Simulation summary

Crystal, Method, Result
"NV⁻ center in diamond under (+2, +2, +2)% strain", PBE, zero-phonon line 1.715 eV; Huang-Rhys factor S 1.89; Stark dipole along z 2.36 D
"neutral OV center in 3C-SiC under (+0.3, +0.3, 0)% strain", ΔSCF r2SCAN, zero-phonon line 1.138 eV